When an isolated Ni adatom on Ag(111) under 1.5% biaxial tensile strain is calculated with r2SCAN+rVV10, the shortest distance to an Ag atom at the transition state of the lowest-barrier hop is 2.47 Å, the adatom height at the transition state of the easiest hop, relative to the clean surface's outermost atom is 1.80 Å, the Bader partial charge at the lowest-barrier hop's transition state is 0.11 e and the adatom local spin magnetic moment, magnitude, by Hirshfeld analysis at the saddle of the minimum-barrier hop is 1.11 μ_B.